compound, symmetry, method, formation enthalpy [eV/atom]
TlSr, "Pm-3m, #221", DFT-LDA, -0.53
Li3P2, "R-3m, #166", GGA-PBEsol, -0.53